1. InI2, (001) film, about 11 Å thick, with Br for the outermost I: DFT (r2SCAN) ionization potential 6.39 eV